First-principles data

| formula | case | method | remark | singlet–triplet electronic energy gap (ES − ET) [eV] |
|---|---|---|---|---|
| gaseous IrF3(OH)⁻ | triplet, anion of: trifluoro(hydroxo)iridium | PBE0-D3(BJ)//ωB97X-D3(BJ) | the singlet is spin-contaminated, so the true gap is probably about twice this | 0.33 |
| gaseous Ni(MeCp)H | name: hydrido(methylcyclopentadienyl)nickel | B2GP-PLYP-D3(BJ)//ωB97X-D3(BJ) | the singlet is spin-contaminated, so the true gap is probably about twice this | 0.42 |
| gaseous TaOI | name: iodooxotantalum | PBE0-D3(BJ)//ωB97X-D3(BJ) | the singlet is spin-contaminated, so the true gap may differ much; a ground state's spin is unsure | 0.11 |
| gaseous TaS⁻ | triplet, anion of: tantalum monosulfide | ωB97M-V//ωB97X-D3(BJ) | the singlet is spin-contaminated, so the true gap is probably about twice this; spin-contaminated | 0.37 |
| gaseous P(SiH3) | name: (silyl)phosphorus | B2GP-PLYP-D3(BJ)//ωB97X-D3(BJ) | the singlet is spin-contaminated, so the true gap is probably about twice this | 0.35 |
| gaseous W(O)Me⁻ | triplet, anion of: methyloxotungsten | r2SCAN-D4//ωB97X-D3(BJ) | the singlet is spin-contaminated, so the true gap is probably about twice this | 0.03 |
| gaseous SnMe⁻ | triplet, anion of: methyltin | ωB97M-V//ωB97X-D3(BJ) | the singlet is spin-contaminated, so the true gap is probably about twice this | 0.18 |
| gaseous Ir(SiH3) | name: (silyl)iridium | r2SCAN-D4//ωB97X-D3(BJ) | the singlet is spin-contaminated, so the true gap is probably about twice this | 0.23 |
| gaseous MoOCl(OtBu) | name: (tert-butoxo)chlorooxomolybdenum | ωB97M-V//ωB97X-D3(BJ) | the singlet is spin-contaminated, so the true gap may differ much | 0.18 |
| gaseous NiHF | name: fluorohydridonickel | ωB97M-V//ωB97X-D3(BJ) | the singlet is spin-contaminated, so the true gap is probably about twice this | 0.58 |
| gaseous Mo(NtBu)(NMe2)⁻ | triplet, anion of: (tert-butylimido)(dimethylamido)molybdenum | B2GP-PLYP-D3(BJ)//ωB97X-D3(BJ) | the singlet is spin-contaminated, so the true gap is probably about twice this; spin-contaminated | 0.23 |
| gaseous TaO⁺ | triplet, cation of: tantalum monoxide | ωB97M-V//ωB97X-D3(BJ) | the singlet is spin-contaminated, so the true gap is probably about twice this | 0.09 |
| gaseous MoCl2Br⁺ | triplet, cation of: bromodichloromolybdenum | r2SCAN-D4//ωB97X-D3(BJ) | the singlet is spin-contaminated, so the true gap is probably about twice this | 0.21 |
| gaseous TiCp(NH2) | name: amido(cyclopentadienyl)titanium | PBE0-D3(BJ)//ωB97X-D3(BJ) | the singlet is spin-contaminated, so the true gap is probably about twice this | 0.32 |
| gaseous Ni(NH2)⁺ | triplet, cation of: amidonickel | PBE0-D3(BJ)//ωB97X-D3(BJ) | the singlet is spin-contaminated, so the true gap is probably about twice this | 0.26 |
| gaseous MoCl5⁻ | triplet, anion of: molybdenum pentachloride | PBE0-D3(BJ)//ωB97X-D3(BJ) | the singlet is spin-contaminated, so the true gap is probably about twice this | 0.36 |
| gaseous MoMeF3 | name: trifluoro(methyl)molybdenum | r2SCAN-D4//ωB97X-D3(BJ) | the singlet is spin-contaminated, so the true gap is probably about twice this | 0.45 |
| gaseous As(NH2) | name: amidoarsenic | r2SCAN-D4//ωB97X-D3(BJ) | the singlet is spin-contaminated, so the true gap may differ much; a ground state's spin is unsure | 0.13 |
| gaseous NiF⁺ | triplet, cation of: nickel monofluoride | PBE0-D3(BJ)//ωB97X-D3(BJ) | the singlet is spin-contaminated, so the true gap is probably about twice this | 0.55 |
| gaseous TaClBr⁻ | triplet, anion of: bromochlorotantalum | PBE0-D3(BJ)//ωB97X-D3(BJ) | the singlet is spin-contaminated, so the true gap is probably about twice this; a ground state's spin is unsure | 0.20 |
| gaseous ZrFCl | name: chlorofluorozirconium | B2GP-PLYP-D3(BJ)//ωB97X-D3(BJ) | the singlet is spin-contaminated, so the true gap is probably about twice this | 0.16 |
| gaseous W(OMe)2 | name: dimethoxotungsten | ωB97M-V//ωB97X-D3(BJ) | the singlet is spin-contaminated, so the true gap is probably about twice this; a ground state's spin is unsure | 0.35 |
| gaseous Sn(OMe)⁻ | triplet, anion of: methoxotin | ωB97M-V//ωB97X-D3(BJ) | the singlet is spin-contaminated, so the true gap is probably about twice this | 0.16 |
| gaseous VOBr2⁻ | triplet, anion of: dibromooxovanadium | PBE0-D3(BJ)//ωB97X-D3(BJ) | the singlet is spin-contaminated, so the true gap is probably about twice this | 0.33 |